CaRhAl5 (P4/mmm) by HSEsol -> electronic density of states near the Fermi level (within about 0.4 eV) 0.296 states/eV per atom